Relaxed structures from a DFT study of these cases:
- C on O's site with added F near the interface of amorphous HfO2 on amorphous InGaZnO4
- C on O's site near the interface of amorphous HfO2 on amorphous InGaZnO4

They can include metastable forms and reference structures, such as a clean host or a free molecule. Learned potentials proposed many of the starting structures, and made any amorphous part.

A periodic cell (CFGa20Hf40In20O159Zn20, charge +3), relaxed in r2SCAN:
261
Lattice="11 0 0 0 11 0 0 0 26.3517" pbc="T T T"
O 7.829 1.048 0.057
O 6.006 8.399 0.107
In 1.695 9.366 0.212
O 5.188 0.043 0.421
O 4.209 5.513 0.609
O 3.388 8.262 0.685
Ga 0.792 4.352 0.784
Zn 5.3 1.955 0.888
In 9.476 2.2 0.87
O 10.387 5.68 0.988
O 0.177 8.03 1.098
O 7.63 9.759 1.534
O 7.204 5.57 1.614
Zn 7.004 7.639 1.632
Zn 3.413 4.017 1.665
In 4.773 9.602 1.814
In 1.858 1.104 1.923
In 9.696 9.595 1.869
O 0.72 10.352 1.852
Zn 7.271 0.587 2.037
O 0.633 2.837 2.04
O 3.671 2.171 2.074
O 1.755 5.272 2.204
O 6.617 2.436 2.275
Ga 8.946 5.595 2.342
In 3.563 6.719 2.333
Ga 0.564 6.781 2.427
O 8.814 7.526 2.413
Zn 6.236 4.255 2.602
O 9.204 0.926 2.693
O 9.153 3.741 2.667
O 5.348 7.822 2.807
O 3.158 10.506 2.851
O 1.889 7.847 3.122
O 4.519 4.811 3.179
O 5.834 10.925 3.356
Zn 4.248 1.055 3.628
Ga 1.54 9.639 3.555
O 10.473 5.971 3.735
Zn 8.051 2.477 3.789
In 0.092 3.921 3.764
O 10.369 9.368 3.967
O 1.174 0.719 4.114
O 7.675 6.015 4.467
In 10.168 0.445 4.637
In 9.153 7.666 4.591
O 3.673 6.712 4.789
In 5.806 7.299 4.778
Ga 6.826 10.44 4.792
O 6.595 3.223 4.978
O 7.314 8.727 4.999
In 4.009 4.585 5.11
O 8.15 0.725 5.261
O 3.677 1.827 5.311
O 10.131 2.884 5.253
O 2.103 9.397 5.383
O 1.837 4.36 5.614
Ga 7.197 4.769 5.726
In 2.091 0.516 6.009
Ga 2.93 7.857 6.008
Zn 5.347 2.083 6.143
O 5.644 5.635 6.213
O 5.893 0.048 6.282
O 0.042 10.818 6.54
O 9.763 7.628 6.602
O 4.726 8.306 6.685
Ga 9.925 3.586 6.92
C 2.175 4.435 6.867
Zn 0.339 8.803 6.871
Ga 7.681 0.914 7.107
O 3.412 4.223 7.132
O 8.225 4.683 7.247
O 1.776 7.458 7.372
Ga 4.851 10.004 7.409
F 1.093 1.959 7.614
O 6.416 2.162 7.745
O 3.155 10.708 7.684
O 9.139 2.14 7.785
Zn 5.541 6.788 7.758
O 10.554 4.993 7.873
Ga 9.222 6.404 7.863
O 8.468 10.539 8.039
Zn 1.333 5.72 8.214
In 10.355 0.432 8.441
O 7.431 7.085 8.563
O 0.538 9.575 8.885
O 5.776 10.279 8.944
In 7.727 3.38 9.018
Zn 2.071 2.242 9.21
In 7.566 9.108 9.215
Ga 2.352 9.964 9.214
O 4.578 6.263 9.306
Zn 5.524 1.269 9.402
O 3.96 2.664 9.466
O 10.168 6.915 9.504
Ga 4.233 4.459 9.849
O 3.624 8.831 9.904
O 2.311 5.443 10.079
O 2.138 0.442 10.247
O 6.168 4.403 10.216
O 7.175 1.837 10.329
Ga 10.841 8.522 10.262
O 10.111 1.017 10.4
O 9.02 3.998 10.567
Ga 3.103 7.141 10.566
In 6.367 6.526 10.658
O 9.16 9.241 10.695
Ga 9.661 5.711 10.819
O 1.432 2.744 10.961
O 6.427 8.642 10.96
O 1.398 7.967 11.119
Ga 4.887 9.729 11.058
O 4.998 0.558 11.179
In 8.365 0.508 11.371
Zn 0.651 0.622 11.546
In 3.402 1.766 11.558
Ga 1.705 4.415 11.644
O 8.216 6.455 11.675
Zn 6.765 3.221 11.814
O 3.683 4.013 11.793
O 0.002 5.157 11.931
O 4.505 6.727 11.864
In 9.819 3.186 12.414
O 0.214 9.923 12.504
In 8.609 8.45 12.674
O 4.226 9.378 12.758
O 7.978 2.095 12.889
Ga 4.468 5.241 12.923
Ga 1.078 8.33 13.004
O 7.894 10.446 13.05
O 10.871 1.589 13.167
O 6.174 4.506 13.173
O 2.723 1.012 13.338
O 10.416 7.462 13.371
O 1.42 3.954 13.54
O 2.025 6.685 13.452
Zn 5.534 8.293 13.538
Zn 7.778 5.749 13.728
O 7.193 7.577 13.858
O 9.435 4.556 13.974
Zn 10.429 10.757 14.003
Hf 0.25 5.686 14.137
Zn 3.329 10.296 14.178
Hf 1.51 2.158 14.462
Hf 7.454 0.917 14.647
O 4.226 5.472 14.724
O 1.851 8.867 14.723
O 5.688 2.237 15.07
Hf 2.983 7.122 15.282
O 4.698 8.205 15.329
Hf 5.669 4.208 15.418
O 9.059 10.89 15.352
O 0.734 0.333 15.509
O 7.357 5.162 15.643
O 8.477 2.342 15.718
O 6.123 10.805 15.739
O 2.944 2.638 15.837
O 1.646 5.633 15.837
O 0.153 2.83 15.879
O 10.199 6.005 15.892
O 3.387 10.711 16.067
Hf 9.183 4.262 16.201
Hf 4.542 1.252 16.527
Hf 10.06 1.192 16.576
Hf 1.29 9.726 16.729
Hf 5.826 9.032 16.801
O 7.497 8.027 16.939
O 2.376 7.852 17.128
O 10.787 8.254 17.127
O 5.394 4.303 17.349
Hf 0.578 6.405 17.449
Hf 1.78 3.371 17.465
O 10.873 4.327 17.65
O 10.48 10.607 17.808
O 5.06 7.404 17.92
O 5.855 1.475 18.037
O 8.296 4.639 17.964
Hf 9.027 8.753 18.14
Hf 6.737 6.119 18.168
O 9.334 1.999 18.285
O 3.47 2.285 18.256
O 2.245 10.254 18.347
O 5.089 9.927 18.534
O 7.948 10.403 18.549
O 1.025 1.95 18.578
O 2.099 5.152 18.555
Hf 3.525 8.501 19.011
Hf 5.205 3.223 19.143
O 8.101 7.198 19.216
Hf 9.806 3.804 19.311
O 10.573 6.123 19.322
Hf 9.647 0.436 19.625
Hf 6.296 0.258 19.742
Hf 2.538 0.849 19.658
O 5.837 5.302 19.724
O 1.652 7.773 19.692
O 9.968 8.919 19.979
O 6.83 2.518 20.154
O 4.542 1.286 20.368
Hf 1.369 5.764 20.376
O 0.489 0.181 20.602
O 8.626 4.807 20.565
O 2.966 9.935 20.614
O 9.675 2.21 20.747
O 0.415 4.026 20.723
O 4.255 7.62 20.668
O 4.124 3.848 20.757
O 8.09 0.174 20.91
Hf 9.244 6.726 20.92
Hf 0.783 9.131 21.034
O 2.24 2.004 21.356
O 5.954 9.947 21.453
Hf 4.655 5.731 21.558
Hf 7.494 3.566 21.719
O 0.15 7.027 21.763
Hf 0.356 2.232 21.862
O 7.862 7.838 21.872
O 2.536 5.947 21.99
Hf 4.154 9.243 22.234
Hf 4.092 2.348 22.275
O 6.479 5.227 22.31
Hf 7.867 9.799 22.386
O 2.061 8.691 22.608
O 10.04 9.566 22.571
O 3.967 0.255 22.832
O 6.125 2.43 22.853
O 8.93 5.689 22.894
O 5.053 7.411 23.114
O 8.681 2.919 23.229
O 4.133 4.309 23.161
Hf 1.513 6.965 23.445
O 0.594 0.83 23.468
O 0.389 3.407 23.524
Hf 7.2 6.751 23.554
O 8.479 0.14 24.001
O 7.21 8.779 24.114
O 3.222 2.197 24.298
Hf 9.691 4.419 24.3
Hf 10.361 10.435 24.36
O 6.084 0.314 24.532
Hf 7.277 1.997 24.54
O 3.921 9.296 24.512
O 0.067 6.036 24.617
O 2.934 6.329 24.74
Hf 4.088 0.285 24.835
O 5.78 5.84 24.944
O 0.581 8.65 24.876
Hf 1.166 2.08 25.012
Hf 4.014 4.332 25.102
O 8.428 6.374 25.297
Hf 4.52 7.481 25.286
O 8.252 3.588 25.609
O 5.557 3.036 25.65
Hf 7.218 10.027 25.769
O 10.745 0.851 25.927
O 10.739 3.4 25.936
Hf 10.123 7.311 25.85
O 9.262 9.27 25.887
O 2.352 0.412 26.101
O 2.283 3.674 26.174
Zn 7.01 4.97 26.151

A periodic cell (CFGa20Hf40In20O159Zn20, charge +3), relaxed in r2SCAN:
261
Lattice="11 0 0 0 11 0 0 0 26.3517" pbc="T T T"
O 7.851 1.052 0.049
O 6.024 8.44 0.111
In 1.674 9.359 0.203
O 5.179 0.106 0.444
O 4.403 5.74 0.412
Ga 0.844 4.416 0.632
O 3.397 8.329 0.645
In 9.487 2.205 0.831
Zn 5.195 2.032 0.914
O 10.344 5.662 0.857
O 0.139 8.01 1.136
O 7.198 5.554 1.61
Zn 6.958 7.622 1.627
O 7.631 9.793 1.554
In 4.768 9.638 1.806
In 1.854 1.067 1.879
O 1.8 5.465 1.884
In 9.68 9.564 1.879
O 0.721 10.32 1.871
Zn 7.238 0.639 2.007
O 0.804 2.925 1.973
O 3.645 2.176 2.147
In 3.6 6.681 2.097
Ga 8.995 5.572 2.182
O 6.595 2.497 2.255
O 8.727 7.483 2.443
Zn 6.057 4.287 2.476
Ga 0.611 6.814 2.479
O 9.208 3.733 2.578
Zn 2.81 3.827 2.62
O 9.194 0.976 2.701
O 5.292 7.838 2.791
O 3.166 10.514 2.881
O 4.452 4.914 3.214
O 1.977 7.826 3.152
O 5.822 10.979 3.37
Ga 1.587 9.616 3.558
Zn 4.218 1.068 3.692
Zn 8.068 2.55 3.726
O 10.429 5.966 3.668
In 0.062 3.871 3.759
O 10.335 9.319 3.97
O 1.168 0.678 4.119
O 1.998 4.013 4.442
In 10.155 0.411 4.607
In 9.066 7.629 4.575
O 7.408 6.093 4.816
In 5.719 7.375 4.766
Ga 6.822 10.473 4.785
O 6.719 3.104 5.044
O 3.717 6.741 5.035
O 7.264 8.753 4.968
O 10.028 2.869 5.232
In 3.769 4.647 5.181
O 8.183 0.651 5.306
O 3.696 1.847 5.423
O 2.12 9.396 5.409
Ga 6.998 4.673 5.885
In 2.084 0.505 6.01
Zn 5.409 2.079 6.154
Ga 2.935 7.925 6.162
O 5.903 0.033 6.318
O 0.008 10.778 6.53
O 5.326 5.062 6.59
O 9.712 7.634 6.59
O 4.765 8.275 6.825
Zn 0.267 8.83 6.83
Ga 9.895 3.603 6.876
Ga 7.715 0.905 7.108
O 2.623 4.58 7.249
O 8.239 4.688 7.307
O 1.719 7.56 7.476
Ga 4.872 10.014 7.459
F 1.115 1.792 7.628
O 10.694 5.044 7.676
O 3.152 10.659 7.691
O 6.47 2.145 7.79
O 9.186 2.15 7.801
Ga 9.175 6.383 7.808
Zn 5.478 6.649 7.754
C 2.056 4.042 8.073
O 8.462 10.551 8.105
In 10.367 0.427 8.439
O 7.403 7.054 8.559
Zn 0.999 6.202 8.653
O 0.516 9.604 8.946
O 5.763 10.294 9.015
In 7.803 3.333 9.064
In 7.545 9.087 9.205
Ga 2.345 9.945 9.224
Zn 2.068 2.238 9.267
Zn 5.563 1.283 9.421
O 4.008 2.691 9.408
O 4.564 6.177 9.382
O 10.239 6.903 9.487
O 3.626 8.814 9.92
Ga 4.421 4.393 9.952
O 2.181 5.57 10.168
O 2.169 0.444 10.259
O 6.291 4.398 10.285
O 10.132 1.006 10.411
O 7.207 1.826 10.383
Ga 10.83 8.63 10.373
O 9.144 3.988 10.531
In 6.395 6.54 10.682
Ga 3.12 7.159 10.662
O 9.109 9.215 10.715
Ga 9.684 5.719 10.847
O 1.482 2.744 11.03
O 6.42 8.636 10.96
Ga 4.901 9.761 11.036
O 5.016 0.6 11.204
O 1.396 8.015 11.155
In 8.401 0.472 11.392
Zn 0.672 0.629 11.559
In 3.404 1.755 11.604
Ga 1.711 4.44 11.683
O 8.245 6.466 11.671
O 3.72 4.038 11.771
Zn 6.78 3.163 11.884
O 4.54 6.74 11.921
O 0.001 5.165 11.977
In 9.839 3.181 12.43
O 0.157 9.901 12.466
In 8.604 8.442 12.729
O 4.224 9.399 12.729
O 8.024 2.067 12.914
Ga 4.493 5.238 12.959
Ga 1.072 8.332 13.036
O 7.867 10.424 13.061
O 10.892 1.581 13.168
O 6.183 4.477 13.193
O 2.715 0.988 13.36
O 2.03 6.676 13.449
O 10.414 7.465 13.406
Zn 5.506 8.274 13.504
O 1.447 3.955 13.558
Zn 7.783 5.724 13.77
O 7.159 7.534 13.839
O 9.436 4.545 13.988
Zn 10.443 10.763 14.006
Hf 0.251 5.681 14.166
Zn 3.359 10.279 14.193
Hf 1.519 2.153 14.488
Hf 7.453 0.896 14.666
O 4.229 5.455 14.747
O 1.855 8.869 14.713
O 5.687 2.218 15.069
Hf 2.987 7.117 15.288
O 4.692 8.208 15.301
Hf 5.668 4.182 15.447
O 9.066 10.871 15.35
O 0.738 0.327 15.502
O 8.47 2.324 15.733
O 7.354 5.143 15.666
O 6.119 10.787 15.738
O 2.953 2.637 15.846
O 1.643 5.633 15.836
O 0.143 2.821 15.873
O 10.191 5.994 15.906
O 3.381 10.701 16.072
Hf 9.193 4.24 16.222
Hf 4.547 1.235 16.542
Hf 10.061 1.18 16.581
Hf 1.296 9.725 16.739
Hf 5.833 9.007 16.794
O 7.513 8.029 16.916
O 2.384 7.851 17.118
O 10.797 8.246 17.118
O 5.385 4.27 17.361
Hf 1.794 3.363 17.485
Hf 0.585 6.402 17.463
O 10.887 4.316 17.65
O 10.499 10.598 17.799
O 5.071 7.378 17.892
O 5.865 1.457 18.032
O 8.303 4.615 17.97
Hf 9.034 8.745 18.132
Hf 6.746 6.095 18.175
O 9.348 1.986 18.286
O 3.477 2.266 18.26
O 2.251 10.249 18.348
O 5.103 9.905 18.52
O 7.965 10.399 18.54
O 1.032 1.944 18.584
O 2.115 5.147 18.55
Hf 3.539 8.486 19.013
Hf 5.211 3.199 19.164
O 8.113 7.186 19.198
Hf 9.827 3.787 19.318
O 10.583 6.113 19.314
Hf 9.665 0.418 19.629
Hf 6.312 0.242 19.744
Hf 2.557 0.834 19.671
O 5.846 5.279 19.717
O 1.657 7.763 19.668
O 9.981 8.93 19.962
O 6.846 2.491 20.147
O 4.558 1.273 20.36
Hf 1.387 5.761 20.379
O 0.508 0.171 20.597
O 8.641 4.789 20.556
O 4.261 7.588 20.646
O 2.989 9.918 20.6
O 0.436 4.018 20.706
O 9.688 2.199 20.75
O 4.141 3.832 20.776
O 8.107 0.169 20.905
Hf 9.262 6.711 20.911
Hf 0.794 9.122 21.026
O 2.26 1.992 21.356
O 5.975 9.931 21.432
Hf 4.67 5.716 21.579
Hf 7.51 3.543 21.712
O 0.168 7.027 21.739
O 7.89 7.849 21.836
Hf 0.375 2.224 21.858
O 2.549 5.934 21.986
Hf 4.174 9.231 22.236
Hf 4.105 2.336 22.302
O 6.513 5.212 22.277
Hf 7.884 9.796 22.383
O 2.073 8.693 22.594
O 10.056 9.56 22.565
O 4.013 0.232 22.815
O 6.139 2.418 22.85
O 8.971 5.695 22.864
O 5.082 7.402 23.073
O 8.68 2.922 23.24
O 4.148 4.294 23.194
Hf 1.535 6.967 23.439
O 0.599 0.823 23.452
O 0.393 3.403 23.499
Hf 7.241 6.75 23.518
O 8.494 0.14 23.999
O 7.232 8.776 24.107
O 3.229 2.119 24.271
Hf 9.7 4.421 24.297
Hf 10.37 10.443 24.355
O 6.101 0.309 24.545
O 3.946 9.28 24.484
Hf 7.266 2.012 24.556
O 0.1 6.024 24.601
O 2.956 6.361 24.7
Hf 4.104 0.252 24.833
O 5.878 5.854 24.842
O 0.589 8.647 24.871
Hf 1.198 2.082 24.989
Hf 4.021 4.373 25.154
O 8.461 6.378 25.258
Hf 4.585 7.449 25.273
O 8.258 3.6 25.613
O 5.563 3.055 25.661
Hf 10.14 7.305 25.826
Hf 7.25 10.033 25.77
O 10.78 0.837 25.932
O 10.742 3.376 25.903
O 9.276 9.272 25.897
O 2.271 3.714 26.002
O 2.367 0.399 26.114
Zn 6.993 4.973 26.129

A periodic cell (CFGa20Hf40In20O159Zn20, charge +4, net moment 1 μB), relaxed in r2SCAN:
261
Lattice="11 0 0 0 11 0 0 0 26.3517" pbc="T T T"
O 7.811 1.073 0.061
O 5.991 8.432 0.132
In 1.696 9.355 0.23
O 5.159 0.03 0.415
Ga 0.761 4.427 0.666
O 3.389 8.234 0.701
In 9.465 2.214 0.821
O 4.383 5.248 0.76
Zn 5.213 1.935 0.865
O 10.311 5.703 0.897
O 0.144 8.028 1.135
O 7.642 9.8 1.546
O 7.19 5.7 1.59
Zn 6.965 7.735 1.696
Zn 3.223 3.958 1.77
In 1.813 1.088 1.942
In 4.714 9.637 1.852
In 9.683 9.578 1.897
O 0.715 10.333 1.897
Zn 7.239 0.665 2.004
O 0.642 2.876 1.953
O 1.744 5.392 1.998
O 3.61 2.133 2.087
Zn 5.875 4.417 2.129
O 6.479 2.589 2.19
Ga 8.938 5.652 2.246
In 3.555 6.68 2.315
O 9.08 3.781 2.511
Ga 0.554 6.798 2.473
O 8.762 7.566 2.507
O 9.125 1.05 2.751
O 5.274 7.841 2.857
O 3.139 10.527 2.966
O 1.896 7.822 3.196
O 5.836 0.033 3.285
O 4.379 4.801 3.281
Zn 7.884 2.655 3.609
In 10.9 3.819 3.644
Ga 1.518 9.62 3.606
Zn 4.243 1.147 3.689
O 10.397 5.926 3.674
O 10.35 9.402 4.006
O 1.149 0.784 4.164
In 9.051 7.708 4.635
In 10.102 0.497 4.659
O 7.51 6.096 4.747
In 5.718 7.28 4.832
Ga 6.709 10.463 4.786
O 1.634 4.242 4.962
O 3.667 6.617 4.953
O 7.198 8.753 5.013
O 6.724 3.123 5.069
O 10.006 2.841 5.222
In 3.962 4.452 5.234
O 3.695 2.192 5.343
O 8.102 0.555 5.399
O 2.059 9.375 5.446
Ga 7.119 4.698 5.857
O 5.413 0.021 5.976
In 2.08 0.528 6.024
Zn 5.457 2.009 6.126
Ga 2.904 7.828 6.079
C 1.511 4.202 6.21
O 5.477 5.235 6.519
O 9.748 7.676 6.61
O 0.034 10.869 6.571
O 4.714 8.227 6.751
Zn 0.323 8.861 6.849
Ga 9.98 3.596 6.882
O 2.41 4.413 7.03
Ga 7.913 0.956 7.184
O 8.302 4.679 7.307
Ga 4.811 9.983 7.348
O 1.742 7.489 7.436
F 1.153 1.958 7.632
O 6.529 2.06 7.738
O 10.718 5.052 7.694
O 3.127 10.711 7.692
Ga 9.249 6.4 7.831
Zn 5.549 6.719 7.779
O 9.271 2.177 7.85
O 8.586 10.58 8.177
In 10.481 0.453 8.533
Zn 1.238 5.966 8.505
O 7.46 7.065 8.556
O 5.87 10.294 8.767
O 0.563 9.569 8.911
In 7.78 3.368 9.054
Zn 2.167 2.259 9.2
In 7.588 9.099 9.178
Ga 2.375 9.952 9.235
Zn 5.58 1.227 9.347
O 4.042 2.715 9.34
O 4.593 6.238 9.36
O 10.293 6.843 9.474
Ga 4.354 4.439 9.898
O 3.667 8.834 9.912
O 2.298 5.485 10.122
O 2.143 0.447 10.244
O 6.263 4.417 10.241
Ga 10.87 8.512 10.282
O 7.186 1.835 10.359
O 10.145 1.039 10.479
O 9.12 3.981 10.545
Ga 3.156 7.146 10.611
In 6.419 6.549 10.681
O 9.185 9.179 10.697
Ga 9.71 5.698 10.84
O 1.519 2.756 10.945
O 6.44 8.669 10.914
O 4.983 0.534 11.084
O 1.441 7.987 11.133
Ga 4.896 9.709 11.101
In 8.381 0.481 11.378
Zn 0.697 0.596 11.59
In 3.427 1.754 11.557
Ga 1.749 4.417 11.661
O 8.273 6.462 11.663
O 3.759 4.01 11.764
Zn 6.794 3.195 11.851
O 4.557 6.74 11.896
O 0.044 5.142 11.953
In 9.854 3.156 12.413
O 0.22 9.9 12.523
In 8.677 8.447 12.705
O 4.276 9.386 12.797
O 8.023 2.07 12.9
Ga 4.514 5.239 12.935
Ga 1.11 8.318 13.027
O 7.91 10.424 13.059
O 10.935 1.589 13.183
O 6.213 4.496 13.178
O 2.765 0.993 13.334
O 10.46 7.437 13.386
O 1.503 3.947 13.537
O 2.066 6.675 13.458
Zn 5.582 8.297 13.582
Zn 7.824 5.729 13.738
O 7.235 7.553 13.836
O 9.474 4.537 13.971
Zn 10.48 10.763 14.031
Hf 0.291 5.661 14.149
Zn 3.357 10.286 14.212
Hf 1.566 2.155 14.473
Hf 7.497 0.903 14.668
O 4.26 5.461 14.729
O 1.883 8.857 14.733
O 5.734 2.226 15.069
Hf 3.015 7.107 15.297
O 4.726 8.196 15.347
Hf 5.698 4.193 15.43
O 9.107 10.888 15.367
O 0.783 0.329 15.524
O 7.385 5.149 15.641
O 8.526 2.334 15.727
O 6.159 10.792 15.745
O 3.001 2.646 15.835
O 1.68 5.612 15.848
O 0.205 2.836 15.868
O 10.232 5.995 15.891
O 3.424 10.701 16.088
Hf 9.208 4.258 16.207
Hf 4.576 1.247 16.528
Hf 10.113 1.2 16.595
Hf 1.301 9.707 16.742
Hf 5.849 9.031 16.823
O 7.519 8.023 16.941
O 2.394 7.836 17.135
O 10.805 8.24 17.136
O 5.419 4.297 17.355
Hf 1.81 3.371 17.459
Hf 0.601 6.392 17.46
O 10.894 4.316 17.653
O 10.491 10.593 17.818
O 5.08 7.394 17.927
O 5.873 1.466 18.037
O 8.317 4.641 17.964
Hf 9.044 8.746 18.147
Hf 6.754 6.111 18.181
O 9.354 1.998 18.288
O 3.486 2.282 18.256
O 2.257 10.232 18.353
O 1.043 1.916 18.527
O 2.117 5.146 18.564
O 5.102 9.917 18.551
O 7.96 10.392 18.563
Hf 3.539 8.484 19.013
Hf 5.215 3.214 19.145
O 8.113 7.194 19.221
Hf 9.82 3.812 19.316
O 10.594 6.108 19.331
Hf 9.649 0.436 19.626
Hf 2.549 0.842 19.643
Hf 6.307 0.254 19.749
O 5.859 5.285 19.735
O 1.667 7.76 19.698
O 9.984 8.878 19.993
O 6.846 2.507 20.14
O 4.551 1.287 20.361
Hf 1.387 5.752 20.39
O 0.486 0.172 20.601
O 8.64 4.815 20.567
O 2.969 9.929 20.616
O 9.678 2.213 20.745
O 0.438 4.009 20.713
O 4.263 7.605 20.667
O 4.121 3.851 20.753
O 8.101 0.173 20.922
Hf 9.27 6.743 20.92
Hf 0.798 9.116 21.04
O 2.245 1.991 21.335
O 5.96 9.95 21.451
Hf 4.668 5.72 21.557
Hf 7.501 3.563 21.699
O 0.179 7.018 21.779
Hf 0.364 2.212 21.851
O 7.872 7.853 21.872
O 2.555 5.929 22.015
Hf 4.157 9.261 22.221
Hf 4.088 2.35 22.266
O 6.489 5.225 22.317
Hf 7.864 9.814 22.403
O 2.075 8.678 22.616
O 10.034 9.556 22.591
O 3.979 0.266 22.819
O 6.125 2.422 22.822
O 8.949 5.709 22.877
O 5.048 7.421 23.101
O 8.677 2.915 23.212
O 4.152 4.304 23.173
O 0.588 0.826 23.47
O 0.394 3.402 23.499
Hf 7.211 6.764 23.522
Hf 1.56 6.948 23.464
O 8.477 0.137 24.019
O 7.162 8.783 24.122
O 3.187 2.183 24.271
Hf 9.699 4.414 24.253
Hf 10.36 10.437 24.367
O 6.085 0.304 24.527
Hf 7.24 2.015 24.529
O 3.913 9.327 24.49
O 0.099 6.025 24.61
Hf 4.088 0.315 24.827
O 2.981 6.348 24.83
O 0.6 8.655 24.893
Hf 1.165 2.083 25.002
O 5.778 5.863 24.958
Hf 4.042 4.321 25.119
O 8.438 6.439 25.249
Hf 4.57 7.556 25.224
O 5.512 2.932 25.576
O 8.221 3.631 25.567
Hf 10.143 7.329 25.822
Hf 7.218 10.038 25.774
O 10.747 0.854 25.946
O 10.713 3.407 25.886
O 9.26 9.272 25.888
O 2.349 0.397 26.115
O 2.267 3.699 26.119
Zn 7.117 5.102 26.11
